Calculated properties

With DFT-HSE06, we obtain for the (11-20) surface plane of ZnHg₃CdTe₅ [R3m] (d_slab = 6.8 Å) a calculated lowest direct bandgap of 1.710 eV.
Calculations on NaKTeBr₆ [P312] with HISS yield a calculated lowest direct bandgap of 3.527 eV.